With HSE06 hybrid DFT, we obtain for a substitutional Pb impurity at the C site in CN4Si2 (space group Aea2) (remark: this charge state isn't settled) a d_min(Pb–N), q = +2 of 2.21 Å and a Pb off-site displacement, q = +2 of 2.09 Å.
With HSE06 hybrid DFT, we obtain for a substitutional Pb impurity at the Al site in Al7BN8 (space group Cm) (atomically ordered alloy, substitution at the 4b Wyckoff site, 4 neighbouring N atoms, average site–N distance 1.90 Å) a d_min(Pb–N), q = +1 of 2.08 Å, a Pb off-site displacement, q = +1 of 0.04 Å, a d_min(Pb–N), q = 0 of 2.15 Å, a Pb off-site displacement, q = 0 of 0.15 Å, a d_min(Pb–N), q = -1 of 2.19 Å and a Pb off-site displacement, q = -1 of 0.15 Å.